First-principles data

Crystal, System, Theory, Remark, Harmonic wavenumber [cm-1]
α-cristobalite SiO2(101) with 4.9 single silanols per nm², "gain peak (mostly the O-H stretch of hydrogen-bonded OH bonded to Si; the higher in wavenumber of 2 such) in the infrared difference spectrum (after less before, reacting groups only, field normal to the surface, 20 cm-1 line width) of the step O-H* + SiMe3(OEt) → O-SiMe2(OEt)* + CH4, 1.6 nm² cell", r2SCAN+rVV10, such values missed their lab check in r2SCAN+rVV10; the product may have lower forms, 3558